## free-standing TiO2(110) thin film (rutile, P42/mnm, 3 cation layers), unpassivated
LDA on r2SCAN+rVV10 geometries results
remark: not checked against measurements; these methods wrongly put other TiO2 phases below rutile
excess energy over the rutile-type (P42/mnm) bulk crystal: 417.8 meV per cation